DFT results

## β-Ga2O3 in C2/m, S on O's site next to a vacancy of O, charge +1, spin 1/2, on the O site with 3 Ga at a mean 1.91 Å and the O site with 3 Ga at a mean 1.91 Å, about C1 symmetry
PBEsol on HSE06 geometries results
remark: this charge is never the stable one
combined contribution of all gallium atoms to the net spin magnetisation: 0.55 electrons
combined contribution of all oxygen atoms to the net spin magnetisation: 0.37 electrons
combined contribution of all sulfur atoms to the net spin magnetisation: 0.08 electrons